crystal & symmetry & case & experiment & method & remark & result \\
\hline
MgS & Pmmn & - & - & r²SCAN & - & lowest zone-center optical phonon frequency (negative if imaginary) 60.34 cm⁻¹; isotropic average of the lattice thermal conductivity tensor at 300 K 11.77 W m⁻¹ K⁻¹; orientation-averaged phonon thermal conductivity at 300 K for isotopically pure material 12.09 W m⁻¹ K⁻¹ \\
V3Cr7W2 & Immm & - & - & PBEsol & - & DOS within ~0.4 eV of E$_F$ 0.620 states/eV per atom; G$_{VRH}$ 116.6 GPa; Young's modulus E in the Hill approximation 305.5 GPa; frequency of the highest optical mode at Γ in the computed cell 335.1 cm⁻¹; ΔE$_{mix}$ vs. Fm$\bar{3}$m VW$_3$ and Fm$\bar{3}$m VCr$_3$ 20.68 meV/atom; polycrystalline Poisson's ratio ν (Hill average) 0.309 \\
Cd$_2$MnS$_3$ & P6$_3$mc & +3% (11$\bar{2}$0) biaxial strain, out-of-plane dimension fixed & - & HSE06 & not the ground state & ⟨d$_{NN}$⟩ 2.545 angstrom; minimum distance from Cd to its nearest neighbors 2.579 angstrom; first-shell Cd bond distance (max.) 2.609 angstrom \\
Sr$_6$ZrO$_8$ & Fm$\bar{3}$m & +1.5% axial strain in the [111] direction & - & PBEsol & - & total (electronic + ionic) dielectric constant 15.5 \\
Ga$_7$P$_2$As$_4$Sb & R3m & - & - & MACE-MPA-0 (machine-learned potential) & - & formation energy per atom -0.32 eV atom⁻¹ \\
Sc$_3$Zn$_2$Ga & P$\bar{3}$m1 & ε$_{biax}$ = -0.8% in the (0001) plane & - & HSE06 & - & lowest zone-center optical phonon frequency (negative if imaginary) 106.8 cm⁻¹ \\
Cd$_2$SnSSe$_2$ & P3m1 & - & - & PBEsol & - & formation energy per atom -0.41 eV atom⁻¹ \\
BaCa$_2$Mg & P4/mmm & - & - & r²SCAN & - & a-axis length 4.032 angstrom; cell length c 10.48 angstrom; mass density 2.356 g cm⁻³; ⟨d$_{NN}$⟩ 3.600 angstrom \\
SrCa$_5$S$_2$Se$_4$ & C2/m & - & - & DD-RSH-CAM & - & theoretical VBM–CBM gap 3.77 eV \\
ordered GeS$_{0.5}$SeTe$_{0.5}$ & P3m1 & - & - & HSEsol & - & theoretical VBM–CBM gap 0.00 eV \\
ordered Hg$_{0.4}$Mg$_{0.6}$S$_{0.6}$Te$_{0.4}$ & R3m & - & - & PBEsol & - & cell volume per atom 27.3 Å^3/atom \\
Hf$_2$InN & P6$_3$/mmc & - & - & HSE06 & doubtful: it includes the strain energy of another functional's geometry & formation energy per atom -1.08 eV atom⁻¹ \\
Ag$_3$As$_{11}$ & Cm & ε$_{biax}$ = +2% in the (001) plane & - & MACE-MPA-0 (machine-learned potential) & without LO-TO splitting & ω$_{max}$(Γ) 236 cm⁻¹ \\
CsTaO3 & Cmmm & - & - & LDA & - & m$_h$* (harmonic average over directions) 1.885 m_e \\
NaLa$_2$AgTe$_4$ & P2/m & - & - & PBEsol & doubtful & m$_h$* (harmonic average over directions) 0.512 m_e \\
CuAg3In2 & P1 & - & - & r²SCAN & - & formation energy per atom 0.01 eV atom⁻¹ \\
BaMgB2O5 & C2 & - & - & PBEsol & - & θ$_D$ from the mean sound velocity 372.8 K \\
beta-BaHfP$_2$O$_8$ & - & +1.5% (0001) biaxial strain, out-of-plane dimension fixed & - & PBEsol & - & average high-frequency dielectric constant 3.054; zero-frequency electronic refractive index (directional average) 1.748; optical anisotropy Δn (n$_e$ − n$_o$) -0.019 \\
VMoSiGe & Pmm2 & - & - & HSE06 & doubtful: it relaxed to a cell whose proportions differ from the given one's by over 8% & formation energy per atom -0.17 eV atom⁻¹ \\
Ba3InO & Pm-3m & - & - & LDA & - & formation energy per atom -1.39 eV atom⁻¹ \\
CaCu$_2$ & Imma & - & - & r²SCAN & - & mass density 5.088 g cm⁻³; ⟨d$_{NN}$⟩ 2.648 angstrom; a-axis length 4.297 angstrom; lattice constant b 6.985 angstrom; cell length c 7.272 angstrom; mean bond length between the Cu site and its 4 nearest neighbours 2.528 angstrom \\
ordered Mg$_{0.8}$Zn$_{0.2}$Se & R3m & -1.5% axial strain in the [1$\bar{1}$00] direction & - & PBEsol & - & cell volume per atom 25.2 Å^3/atom \\
wolframite-type MgWO4 & P2/c & +1.6% biaxial strain in the (001) plane & - & PET-OMAD-S (machine-learned potential) & - & total energy per atom referenced to zero strain 4.100 meV/atom; mean in-plane normal stress in the tension-positive convention 3.621 GPa \\
ordered GaP$_{0.5}$As$_{0.5}$ & R$\bar{3}$m & - & GaP0.5As0.5 (alloy, F-43m): smallest direct gap = 2.04 eV (polycrystal, 1e+17 carriers per cm³, 300 K, electroreflectance) & TASK & - & theoretical lowest direct band-gap energy E$_{dir}$ 1.754 eV \\
SrMgAu$_2$In$_2$ & P$\bar{3}$m1 & - & - & r²SCAN & - & formation energy per atom -0.59 eV atom⁻¹ \\
VGa & Cmcm & ε$_{biax}$ = +1.5% in the (001) plane & - & r²SCAN & - & cell volume per atom 14.1 Å^3/atom \\
MgSnCl$_6$ & R$\bar{3}$ & - & - & r²SCAN & - & elastic stiffness coefficient c$_{13}$ 20.97 GPa; elastic stiffness coefficient c$_{33}$ 67.99 GPa; elastic stiffness coefficient c$_{44}$ 25.49 GPa; polycrystalline Poisson's ratio ν (Hill average) 0.212; aggregate compressional wave velocity V$_P$ 4.274 km/s; polycrystalline transverse sound velocity 2.583 km/s \\
YAlF$_6$ & Fm$\bar{3}$m & - & - & PET-MAD-S 1.6+D3(BJ) (machine-learned potential) & - & formation energy per atom -4.15 eV atom⁻¹ \\
VRuIrPt & Pmmm & - & - & MACE-MPA-0 (machine-learned potential) & - & formation energy per atom -0.39 eV atom⁻¹ \\
PbZn3Se3Te & R3m & - & - & r2SCAN+rVV10 & - & cell volume per atom 27.3 Å^3/atom \\
γ′-Ni$_4$N & - & -2.4% (001) biaxial strain, out-of-plane dimension fixed & - & PET-OMat-S (machine-learned potential) & without LO-TO splitting & ω$_{max}$(Γ) 657 cm⁻¹ \\
K2SICl3Br2 & Fmm2 & - & - & DD-r2SCANH & - & theoretical VBM–CBM gap 2.77 eV \\